{"compound": "AlInSe2 (aluminum indium selenide)", "space_group": "Cm", "method": "B1WC", "remark": "doubtful: it includes the strain energy of another functional's geometry", "energy of mixing ΔE_mix (reference states: InSe and AlSe, both in space group R3m) [meV/atom]": -16.66}